L12 Ni$_{3}$Fe, (111) facet, 8.1 Å thick layer by MACE-MPA-0 (machine-learned potential) => surface energy 2.30 J/m²
ordered W$_{0.5}$Mo$_{0.5}$SeTe (space group Pmn2$_{1}$, orthorhombic), free-standing 2D crystal, 2 layers thick by r2SCAN+rVV10 (remark: doubtful) => work function 4.65 eV